Q: What does DFT (LDA) give for the Co₅Si(101) surface in P4/mmm (5.0 Å thick layer)?
A: The work function is 4.6 eV.

Q: What does hybrid DFT (HSE06) give for a (101) film of Nb5Ga3 (about 11 Å thick)?
A: The work function is 4.1 eV.

Q: What does hybrid DFT (HSE06) give for the Cu3Au-type MnNi₃(311) surface (5.3 Å thick layer)?
A: The work function is 4.2 eV.

Q: What does hybrid DFT (HSE06) give for the (100) surface of Sr6InAl in I4/mmm (5.7 Å film)?
A: The work function is 2.7 eV.

Task: estimate the N12 result for the Rh₂Sb(100) surface in Pnma (8.5 Å thick layer).
Answer: work function 4.1 eV

Q: What does DFT-PBEsol give for the Sr₂La₄Sn₃O₂(101) surface in I4/mmm (9.7 Å thick layer)?
A: The work function is 2.6 eV.

Q: What does DFT (r2SCAN) give for the (110) surface of Pt4Pd4Zn in I4/mmm (17.4 Å film)?
A: The work function is 5.2 eV.

Task: estimate the WC result for the (110) surface of Ti3TaIn2 in P4/mmm (9.3 Å film).
Answer: work function 4.4 eV

Q: What does optB88-vdW give for the HfNiGa(101̄0) surface in P6̄2m (11.8 Å thick layer)?
A: The work function is 4.2 eV.

Task: estimate the r2SCAN+SOC result for the Sc₂Ru₃Al(100) surface in Cmmm (6.5 Å thick layer).
Answer: work function 4.4 eV

Q: What does TM give for the VCr₅(100) surface in Cmmm (12.0 Å thick layer)?
A: The work function is 4.9 eV.

Task: estimate the DFT-PBEsol result for a (101̄0) thin film of Y₃PtZn₃Si₂ (approximately 12 Å thick, indexed in the ordered unit cell, with Lu on the outermost Y sites).
Answer: work function 3.3 eV

Task: estimate the DFT (r2SCAN) result for the SrSiV₂O₈(112̄0) surface in P3̄ (7.9 Å thick layer).
Answer: work function 5.7 eV

Q: What does DFT-PBEsol give for the Mn₂Pd₆Ag(001) surface in C2/m (7.8 Å thick layer) (remark: not the ground state)?
A: The work function is 4.9 eV.

Q: What does HISS give for the NpS₂(001) surface in P4/nmm (22.4 Å thick layer) (remark: doubtful: this k-mesh is coarse for a metal)?
A: The work function is 5.6 eV.

Task: estimate the DFT (r2SCAN) result for the ScGeTe(100) surface in P4/nmm (9.6 Å thick layer).
Answer: work function 4.6 eV